First-principles data

Nb2C (P-3m1), holes by r2SCAN+SOC (remark: The undoped crystal's own electrons and holes change the coefficient by 10 μV/K or more up to 10²¹ per cm³ at 300 K, up to 10²¹ at 600 K and up to 10²¹ at 900 K, and the second set's often at heavier doping and lower temperature too. Those values, of which some even have their sign reversed, hang on the overlap, and on giving electrons and holes the same relaxation time. r2SCAN can close a real gap. HSE06 gives these bands no gap) -> Seebeck coefficient at 300 K (doping 1e+18 per cm³) -24 μV/K, Seebeck coefficient at 300 K (doping 1e+19 per cm³) -24 μV/K, Seebeck coefficient at 300 K (doping 1e+20 per cm³) -24 μV/K, Seebeck coefficient at 300 K (doping 1e+21 per cm³) -18 μV/K